DFT results

Q: What does r2SCAN meta-GGA give for CoAuAl2 [P4/mmm] (remark: metallic, and in good metals electrons carry most of the heat)?
A: The B/G is 2.21, the longitudinal sound velocity vL is 5.24 km s⁻¹, the transverse acoustic velocity is 2.78 km s⁻¹, the Debye-averaged speed of sound is 3.11 km s⁻¹, the ΘD is 387 K and the κ_min is 1.0 W/m-K.

Q: What does r2SCAN meta-GGA give for Ta3W2Mo3 [Immm] (remark: metallic, and in good metals electrons carry most of the heat)?
A: The B/G is 2.30, the longitudinal sound velocity vL is 5.21 km s⁻¹, the transverse acoustic velocity is 2.73 km s⁻¹, the Debye-averaged speed of sound is 3.06 km s⁻¹, the ΘD is 358 K and the κ_min is 0.92 W/m-K.

Task: estimate the r2SCAN meta-GGA result for Zr2PdCu [Amm2] (remark: metallic, and in good metals electrons carry most of the heat).
Answer: B/G 5.17, longitudinal sound velocity vL 4.63 km s⁻¹, transverse acoustic velocity 1.82 km s⁻¹, Debye-averaged speed of sound 2.06 km s⁻¹, ΘD 232 K and κ_min 0.66 W/m-K

Q: What does r2SCAN meta-GGA give for AgNiSe3 [C2/m]?
A: The B/G is 2.99, the longitudinal sound velocity vL is 3.96 km s⁻¹, the transverse acoustic velocity is 1.91 km s⁻¹, the Debye-averaged speed of sound is 2.14 km s⁻¹, the ΘD is 234 K and the κ_min is 0.58 W/m-K.

Task: estimate the r2SCAN+rVV10 result for SiTe [C2].
Answer: B/G 2.75, longitudinal sound velocity vL 2.73 km s⁻¹, transverse acoustic velocity 1.35 km s⁻¹, Debye-averaged speed of sound 1.52 km s⁻¹, ΘD 144 K and κ_min 0.31 W/m-K

Q: What does r2SCAN meta-GGA give for Ca3LaRhO6 [R-3c]?
A: The B/G is 3.02, the longitudinal sound velocity vL is 5.75 km s⁻¹, the transverse acoustic velocity is 2.76 km s⁻¹, the Debye-averaged speed of sound is 3.10 km s⁻¹, the ΘD is 390 K and the κ_min is 1.1 W/m-K.

Q: What does r2SCAN meta-GGA give for La3ZnGa3Ge2 [P-62m] (remark: metallic, and in good metals electrons carry most of the heat)?
A: The B/G is 2.74, the longitudinal sound velocity vL is 3.90 km s⁻¹, the transverse acoustic velocity is 1.93 km s⁻¹, the Debye-averaged speed of sound is 2.17 km s⁻¹, the ΘD is 227 K and the κ_min is 0.53 W/m-K.

Task: estimate the r2SCAN meta-GGA result for Sr2MnGaS5 [P1].
Answer: B/G 1.78, longitudinal sound velocity vL 4.68 km s⁻¹, transverse acoustic velocity 2.66 km s⁻¹, Debye-averaged speed of sound 2.95 km s⁻¹, ΘD 311 K and κ_min 0.70 W/m-K